Simulation summary

crystal & system & functional & remark & result \\
\hline
SiO$_2$(101) (α-cristobalite, 4.9 single silanols/nm²) & band of the Si-O stretch of OH bonded to Hf and Si (mixed with the motion of the slab's own bonds; one mode per cell) at the reacting site after the step Hf-O-H* + HfCl4 → Hf-O-HfCl3* + HCl (earlier: HfCl4 binds at O-H and loses Cl as HCl, then H2O replaces the grafted group's Cl with OH, releasing HCl (three times)), 1.6 nm² cell & PBEsol & not checked against measurements; the product may have lower forms; less sure, as it couples to atoms that were held & infrared intensity (per cell, field normal to the surface) 1.0 km/mol \\
otherwise H-covered Si(110) & band of the Si-H stretch of SiH bonded to three Si (2 modes per cell) at the reacting site before the step SiH3* → SiH* + H2(g) (at two bonded surface atoms (Ge-SiH3 and Ge-H)), 1.3 nm² cell & r2SCAN+rVV10 & not checked against measurements; this method's intensities are noisy on Si and Ge, and weak ones by twofold or more & infrared intensity (per cell, field normal to the surface) 15 km/mol \\
(2×1)-reconstructed Si$_{0.5}$Ge$_{0.5}$(100) surface with each dimer atom capped by a single H & band of the bend of GeH bonded to two Ge and Si (2 modes per cell) at the reacting site before the step Si-H* + Hf(NMe2)4 → Si-Hf(NMe2)3* + HNMe2, 1.2 nm² cell & PBEsol & not checked against measurements; one random arrangement of the alloy; rough, from few k-points & infrared intensity (per cell, summed over both in-plane directions) 990 km/mol \\
(0001) surface of β-Si$_3$N$_4$ bearing 6.0 NH$_2$ and 6.0 NH per square nanometer & band of the umbrella of CH3 bonded to Si (2 modes per cell) at the reacting site after the step N-H* + SiMe3Cl → N-SiMe2Cl* + CH4, 1.5 nm² cell & HSE06-D3(BJ) & not checked against measurements; the product may have lower forms & infrared intensity (per cell, field normal to the surface) 11 km/mol \\
hydroxylated wz-ZnO(0001) with 5.6 OH per nm² in bridging positions & band of the skeletal bend at Mo bonded to Cl and four O (mixed with the Zn-O stretch of OH bonded to Mo and Zn; the lower in wavenumber of 2 such; one mode per cell) at the reacting site after the step O-H* + MoO2Cl2 → O-MoO2Cl* + HCl, 1.1 nm² cell & PBEsol & not checked against measurements; the slab has an unscreened polarization field; the product may have lower forms; rough, from few k-points & infrared intensity (per cell, summed over both in-plane directions) 3.5 km/mol \\
pristine Mo(110) slab & band of the in-plane vibration of H bonded to three Mo (mixed with the up-and-down vibration of H bonded to three Mo; the higher in wavenumber of 2 such; one mode per cell) at the reacting site before the step F* + H* → HF (earlier: HF dissociates at a bond to H), 1.1 nm² cell & rev-vdW-DF2 & not checked against measurements & infrared intensity (per cell, field normal to the surface) 0.8 km/mol \\
hydroxylated α-Al2O3(0001), with 15.3 bridging OH per nm² & band of the Mo-O stretch of O bonded to Al and Mo (one mode per cell) at the reacting site before the step O-H* + O-MoF5* → (O)2MoF4* + HF (earlier: MoF6 binds at O-H and loses F as HF), 1.4 nm² cell & rev-vdW-DF2 & not checked against measurements & infrared intensity (per cell, field normal to the surface) 41 km/mol \\
Ge(100)-(2×1), with one H on each dimer atom & band of the skeletal bend at N bonded to two C and Hf (mixed with the skeletal bend at Hf bonded to Ge and three N; torsion of CH3 bonded to N; one mode per cell) at the reacting site after the step Ge-H* + Hf(NMe2)4 → Ge-Hf(NMe2)3* + HNMe2, 1.3 nm² cell & PBEsol & not checked against measurements; the product may have lower forms; rough, from few k-points & infrared intensity (per cell, summed over both in-plane directions) 2.1 km/mol \\